Calculated properties

Y7V8O24 (P1) by DFT (r2SCAN) → shear modulus 93 GPa